Calculated properties

a 4-atom Fe cluster on α-cristobalite SiO2(101) with 4.9 F per nm², lowest form found, unreacted with the surface by HSE06+D3(BJ)//r2SCAN+rVV10 (remark: the same calculation in r2SCAN+rVV10 missed its lab check; rests on an intact structure that is metastable against reacting with the surface) -> average adatom–adatom binding energy per atom of the cluster, isolated-adatom reference (positive = attractive) 1.03 eV, per-atom atomisation energy of the adsorbed cluster into gas-phase atoms, leaving the clean slab 1.25 eV, energy cost of dividing into two surface-bound clusters with 2 and 2 atoms 2.42 eV
clean Si(111)(2×2), adatom–rest-atom model, O atom (in CO; bonded to C) of reacted CO (inserted into a surface Si-Si bond), coverage 0.65 per nm² by PBEsol ΔSCF on r2SCAN+rVV10 geometries (remark: not checked against measurements; the real surface's full reconstruction is left out; other products may be lower; less sure, as electrons probably drifted into a level that the hole pulls down) -> O 1s binding energy shift relative to O bonded to C in gas-phase CO -6.83 eV
In-Ga-Zn oxide (amorphous, 2:3:1 metal atomic ratio), O atom (bonded to 2 In and 2 Ga; 3.05 Å from the defect) at an O vacancy with one H 2.9 Å away (charge -1; as H on metal; the missing O was bonded to 2 In and 2 Ga; the metals nearest to the vacant site are Zn at 0.9 Å, In at 2.2 Å, In at 2.4 Å, Ga at 2.6 Å and Zn at 3.4 Å) by LAK on r2SCAN geometries (remark: such values missed their lab check; a learned potential made the glass; metals trap two of the electrons, and in HSE06 such forms are almost never as stable as charge +1) -> nuclear quadrupole coupling constant C_Q of ¹⁷O 2.87 MHz
the third transition state in the aqueous cleavage of the Si-C bond of SiF3-CH3 (a cluster model of a low-k organosilicate) by water, 6 further explicit waters, in pure water, associative path; at this point: Si-C breaks and H transfer by B3LYP-D4/C-PCM -> interatomic distance r(Si-C) for the bond to the departing group 2.054 Å, imag. freq. (abs. value) 1132 cm-1
CH3C(CH2)CH2 adsorbed on Hf/N-terminated HfN(100) by rev-vdW-DF2 -> adsorbate net charge from Bader charge analysis -0.67 e, work function change upon adsorption at one adsorbate per 1.03 nm² 0.04 eV, highest-frequency harmonic mode of the adsorbate 3060 cm-1
bare InAs(110), etch step CF3I(g) → CF3 (on 1 In) + I (on 1 As) (CF3I breaking its C-I bond), 1.57 nm² cell by r2SCAN+rVV10 -> zero-point correction to the activation barrier from the adsorbed state -0.04 eV, ΔZPE of the transition state relative to the separated reactants -0.03 eV, ΔZPE of adsorption before reaction 0.01 eV, zero-point energy correction to the reaction energy, from separated reactants to product -0.01 eV
SnO2 with an amorphous structure, one Ne atom, at one cell's lowest site, centred 2.35 Å from the nearest atom of the undisturbed glass, closest contact Ne to O 2.45 Å by r2SCAN+rVV10 (remark: not checked against measurements; a learned potential made the glass) -> dissolution energy (referenced to the free gas, negative if favorable) 0.48 eV, E_sol(with ZPE) − E_sol(without ZPE) 0.04 eV
SiH2Cl2 adsorbed on the Si-terminated Mo3Si(110) surface pre-covered by 17.7 Mo nm⁻², 1.35 nm² cell by RPBE//rev-vdW-DF2 (remark: the same calculation in rev-vdW-DF2 missed its lab check on clean surfaces; an adsorbed state may be short-lived; it may split as it lands; it binds differently on the clean surface) -> shift in adsorption energy vs. the clean surface (positive if weaker) 0.55 eV
cubic In2O3, Si_In–Zn_In complex, charge +1, spin 1/2, on the In site with 6 O at a mean 2.19 Å and the In site with 6 O at a mean 2.19 Å, about C1 symmetry, nucleus: In with 6 O at 2.10 to 2.29 Å, 2.2 Å from the atom with the most spin by PBEsol on HSE06 geometries (remark: a lower, rearranged state exists; the isotropic part lacks core polarization) -> isotropic hyperfine coupling constant a_iso for ¹¹⁵In -69.2 MHz, b(¹¹⁵In) (A∥ = a + 2b) 0.88 MHz
Be-doped GaAlAs2 (P-4m2, 6.25% of Ga sites substituted, 6.8×10²⁰ cm⁻³), ordered alloy, periodic array of neutral dopants, at the undoped r2SCAN lattice, no spin-orbit coupling by r²SCAN (remark: not checked against measurements) -> shift of the valence band maximum on doping, referenced to the host atomic cores 0.056 eV, spectral weight retained by the valence band edge 99 %, VBM weight on Be 0.6 %, host-core-aligned shift of the conduction band minimum (CBM) with doping 0.079 eV, Bloch character retained by the conduction band edge 95 %, Be character of the CBM 0.5 %
bare Co(0001), surface Co atom (bonded to 9 Co, and to W of the adsorbate; 0.1 Å below the adsorbate-free surface's top heavy atom) beside the adsorbed product of the step WF6 → WF5* + F*, coverage 1.19 per nm² by RPBE ΔSCF on r2SCAN+rVV10 geometries (remark: its lab check passed, but had no case like this; the product may have lower forms; about the mean of a spin-split line) -> ΔBE(Co 2p3/2) vs. the substrate peak 0.30 eV
reaction Si2H6* → 2 SiH3* on Co/Si-terminated CoSi(100) precovered with 1.9 (Cp) per nm², 1.56 nm² cell by r2SCAN+rVV10//rev-vdW-DF2 (remark: not checked against measurements; it may split as it lands; the slab's lower magnetic state isn't used) -> ΔE of reaction with adsorbates at infinite separation -0.42 eV
Si3 Ti5 [P6_3/mcm], vacancy-assisted Y migration, on Ti's site, paired with a vacancy of Ti by r²SCAN (remark: this method missed its lab check; an upper bound) -> activation energy of diffusion at a fixed vacancy concentration 2.85 eV
β-Ga2O3, Fe_Ga–Zn_Ga complex, charge +2, spin 3, on the Ga site with 4 O at a mean 1.84 Å and the Ga site with 6 O at a mean 2.00 Å, about C1 symmetry, nucleus: Zn with 4 O at 1.89 to 2.00 Å, part of the defect, 3.3 Å from the atom with the most spin by HSE (remark: the ground state is unsure; the isotropic part lacks core polarization) -> a_iso(⁶⁷Zn) -1.96 MHz, b(⁶⁷Zn) (hyperfine convention A∥ = a + 2b) 0.34 MHz
amorphous ternary oxide containing indium and zinc in a mole ratio of 2 to 1, O atom (neighbours In at 2.12 Å (which has 6 O), In at 2.14 Å (3 O), Zn at 2.15 Å (4 O), In at 2.20 Å (5 O); 2.47 Å from the defect) at an O vacancy with one H 3.6 Å away (charge 0; as H on metal; the missing O was bonded to 3 In; the metals nearest to the vacant site are In at 2.0 Å, In at 2.0 Å, In at 2.7 Å, In at 3.4 Å and In at 3.5 Å) by LAK on r2SCAN geometries (remark: not checked against measurements; a learned potential made the glass; it may ionize in a larger cell; this form is never the stable one in HSE06) -> isotropic hyperfine interaction constant of the ¹⁷O nucleus -31.0 MHz, smallest-magnitude ¹⁷O A-tensor principal component -23.5 MHz, principal value of A(¹⁷O) with the second-largest magnitude -23.7 MHz, largest-magnitude principal value of the ¹⁷O hyperfine tensor -45.9 MHz
amorphous Ta2O5 with 4.7 OH per nm², C atom (in C4H10AlO; bonded to 3 H and C; one of 2 alike) of the adsorbed product of the step O-H* + AlMe2(OiPr) → O-AlMe(OiPr)* + CH4, coverage 0.79 per nm² by r2SCAN on r2SCAN+rVV10 geometries (remark: one small patch, and a learned potential made the glass; the surface is metastable, as it has a lower form; the product may have lower forms) -> Bader charge on C in the ground state 0.04 e, Bader charge of C with the core hole (hole charge included) -1.08 e, Bader electrons gained by the adsorbate upon core-hole creation (overestimates the charge transfer) 0.06
bare Al(111) slab, surface Al atom (bonded to 8 Al, and to C of the adsorbate; 0.3 Å above the adsorbate-free surface's top heavy atom) beside intact adsorbed hexafluorobutadiene, coverage 0.91 per nm² by RPBE ΔSCF on r2SCAN+rVV10 geometries (remark: its lab check passed, but had no case like this; at best metastable, as a reacted form is lower) -> binding energy of the Al 2p3/2 photoemission line (zero at the Fermi level, calibrated using one measured line) 72.59 eV, ΔBE(Al 2p3/2) vs. the substrate peak -0.06 eV
Ga1 N1, B_Ga–Sc_Ga complex, charge +1, spin 1/2, about Cs symmetry, nucleus: Sc with 4 N at 2.05 to 2.16 Å, part of the defect, 3.17 Å from the atom with the most spin by HSE (remark: transition-metal guests' couplings missed their lab check) -> ⁴⁵Sc principal hyperfine coupling constant (smallest in magnitude) -0.04 MHz, principal ⁴⁵Sc hyperfine coupling constant (second largest in magnitude) -1.07 MHz, ⁴⁵Sc A-tensor principal component of largest magnitude -1.46 MHz, core spin-polarisation part of the isotropic HFCC of scandium-45 0.08 MHz
Ta at the Σ3 (111)[1-10] STGB of W (bcc), substituting for W, 1.44 solute atoms per nm² by PBEsol + Landauer transport (remark: the same calculation in r2SCAN missed its lab check on pure metals' clean boundaries; may not be converged) -> impurity-induced excess boundary resistance (resistance × area) -0.040 fΩ m², RA product 1.37 fΩ m², mean electron reflectance 56.0 %, Landauer conductance per unit area 0.4083 ×10¹⁵ S/m²
gaseous YCp2H, name: bis(cyclopentadienyl)hydridoyttrium by G0W0@ωB97X-D3(BJ)//ωB97X-D3(BJ) (remark: not checked against measurements) -> negative of the energy of occupied level 1 relative to vacuum, counted from the highest, degenerate levels grouped 8.5 eV, negative of the energy of occupied level 2 relative to vacuum, counted from the highest, degenerate levels grouped 8.8 eV, negative of the energy of occupied level 3 relative to vacuum, counted from the highest, degenerate levels grouped 9.1 eV, negative of the energy of occupied level 4 relative to vacuum, counted from the highest, degenerate levels grouped 12.8 eV, negative of the energy of occupied level 5 relative to vacuum, counted from the highest, degenerate levels grouped 13.1 eV, negative of the energy of occupied level 6 relative to vacuum, counted from the highest, degenerate levels grouped 13.5 eV
one Ga atom on free-standing monolayer 1H-MoS2 with O in place of both S atoms of one column, where it lands by r2SCAN+rVV10 (remark: the spin state depends on the k-mesh) -> atomic moment of gallium by Hirshfeld analysis 0.00 Bohr magnetons, net magnetic moment (spin) 1 Bohr magnetons
an O dangling bond (backed by one Ge) near the interface of GeO2 on Ge(110), 1.6 Å into the amorphous GeO2 from interface 1, Fermi level at the VBM of Ge, against H2 molecules by HSE (remark: one site in one model; the defect moves or rebonds away from this site; its rebonding leaves an atom further out short of a bond; not checked against measurements) -> E_f from the H-passivated site, q = 0 1.51 eV
gaseous SiH(NMe2), name: (dimethylamido)hydridosilicon by binary-encounter-Bethe (BEB) theory on G0W0 levels//ωB97X-D3(BJ) (remark: not checked against measurements) -> σ_ion (total, electron impact, 10 eV) 0.432 Å², σ_ion (total, electron impact, 12 eV) 1.25 Å², σ_ion (total, electron impact, 15 eV) 2.64 Å², σ_ion (total, electron impact, 20 eV) 5.49 Å², σ_ion (total, electron impact, 30 eV) 9.37 Å², σ_ion (total, electron impact, 50 eV) 12.2 Å²
the gas-phase reaction Mo(CO)5 + Si(NH2)4 → MoH(NHSi(NH2)3)(CO)5, second reactant: a molecular model of an amino group; surface modeled: silicon nitride by PBE0-D3(BJ)//ωB97X-D3(BJ) (remark: not checked against measurements; the pair has a much lower bound form, so the molecule may stay on the site instead; the path may end in a higher isomer of the product) -> enthalpy change of the reaction at 298 K 42.2 kJ mol⁻¹
Pt [Fm-3m], Ca replacing Pt at the coherent twin interface with (111) twin plane by RPBE on r2SCAN geometries (remark: not checked against measurements) -> segregation energy at the site closest to the fault plane (negative = bound) -0.070 eV, ΔE_seg (most favorable site near the fault, negative = segregation favored) -0.138 eV
4H-SiC [P63mc], La on C's site, 4H polytype, hexagonal (h) C site, charge +3, La relaxed off the site by r²SCAN -> lanthanum–silicon separation (3rd closest Si atom neighbouring La or its initial position) 2.74 Å, k_stretch(La–Si) for the 3rd closest Si to La among those adjacent to it or to its initial site 8.1 eV/Å², La–Si distance (4th nearest Si among the neighbors of La and of its original site) 2.82 Å, k_stretch(La–Si) for the 4th closest Si to La among those adjacent to it or to its initial site 6.8 eV/Å²
TiSi2 [Cmcm], Br migration by the interstitial mechanism, at rest Br takes a site of Si and pushes that atom out, in the fastest direction, along [001] by r2SCAN + harmonic transition-state theory (remark: not checked against measurements; the lowest interstitial has a host atom off its site, which may take a high barrier to reach; the small cell strains the saddle, raising its energy; the barrier for three-dimensional diffusion is at rougher settings; one hop wasn't confirmed by a DFT saddle, so a barrier may be higher; a lower path may have been missed; most of the impurity would be trapped at vacancies, so a measured diffusivity would be lower; reaching this path from the most stable site may cost more) -> log10 diffusivity (m²/s, T = 100 °C) -28.0, log10 diffusivity (m²/s, T = 400 °C) -18.6, log10 diffusivity (m²/s, T = 800 °C) -14.1, activation energy for diffusion from the Arrhenius slope at 400 °C 1.59 eV, log₁₀ of the diffusivity prefactor in m²/s at 400 °C -6.7
individual Co atom on an uncovered NiAl(110) substrate by r2SCAN+rVV10 -> adatom–Ni bond length (shortest) at the most stable site 2.31 Å, Δz from the clean surface's topmost atom, at the most stable binding site 1.51 Å, atoms-in-molecules (AIM) charge at the lowest-energy site -0.34 e, size of the adatom's Hirshfeld spin moment at its lowest-energy binding site 2.01 Bohr magnetons
atomic nitrogen adsorbed on the clean (111) facet of Au, coverage 0.86 per nm² by vdW-DF2 (remark: the same calculation in r2SCAN+rVV10 missed its lab check; the real surface's reconstruction is left out) -> E_ads (negative for stable adsorption) -2.47 eV, adsorption energy relative to ½ N2 2.65 eV
the reaction SiH4* → SiH3* + H* on Si-terminated CoSi2(111) precovered with 3.4 (EtCp) per nm², 1.49 nm² cell by optB88-vdW//rev-vdW-DF2 (remark: the same calculation in rev-vdW-DF2 missed its lab check on clean surfaces' barriers; the layer has a lower arrangement that the search missed; the barrier may be too high, as the path starts above the reactants' lowest state; DFT didn't follow the whole path) -> E_TS − E_IS, with the adsorbed reactant as initial state 0.78 eV, transition-state energy referenced to the vapor-phase reactant 0.44 eV
amorphous ternary oxide containing indium and gallium in a mole ratio of 1 to 1, O atom (bonded to 1 In and 2 Ga; 3.43 Å from the defect) at an O vacancy (charge 0; the missing O was bonded to 1 In and 2 Ga; nearest metals Ga at 1.5 Å, Ga at 1.7 Å, In at 2.3 Å, In at 3.5 Å and In at 3.6 Å) by LAK on r2SCAN geometries (remark: such values missed their lab check; a learned potential made the glass) -> nuclear quadrupole coupling constant C_Q of ¹⁷O -4.99 MHz
ZrCl4/β-Si3N4(10-10) with 4.5 NH2 and 4.5 NH per nm², coverage 0.76 per nm², intact by r2SCAN+rVV10 -> shortest adsorbate–surface Zr–N distance 2.33 Å, shortest hydrogen bond donated by surface N-H groups, H···Cl distance 2.39 Å, largest Δr(Zr–Cl) upon adsorption 0.154 Å